Simulation summary

- am-SiO₂ with a surface F concentration of 4.1 at./nm², C atom (bonded to 3 H and N; one of 6 alike) of intact adsorbed HfCp(NMe2)3, 0.69 nm⁻² coverage: r2SCAN ΔSCF on r2SCAN+rVV10 geometries (remark: not checked against measurements; one small patch, and a learned potential made the glass; the surface is metastable, as it has a lower form) core-level C 1s binding-energy shift (relative to C bonded to 3 H and N in gaseous HfCp(NMe2)3) 0.58 eV, initial-state part of the C 1s shift (relative to C bonded to 3 H and N in gaseous HfCp(NMe2)3) 1.08 eV, final-state (screening) part of the C 1s shift (relative to C bonded to 3 H and N in gaseous HfCp(NMe2)3) -0.50 eV